First-principles data

initially bare Al(100), after adsorbing 12.6 F per nm², reaction 1/2 F2(g) → F(surface), 1.27 nm² cell by rev-vdW-DF2//r²SCAN+rVV10 (remark: r2SCAN+rVV10 missed its lab check; a rebuilt layer, which a real surface needn't reach) -> mean reaction energy between zero coverage and this coverage -4.62 eV, mean energy change of the reaction on going from 9.4 nm⁻² to this coverage -4.88 eV
rearranged form of bare C54-TiSi2(001), after adsorbing 0.6 H per nm², reaction 1/2 H2(g) → H(surface), 1.57 nm² cell by rev-vdW-DF2//r²SCAN+rVV10 (remark: not checked against measurements) -> mean reaction energy between zero coverage and this coverage -0.27 eV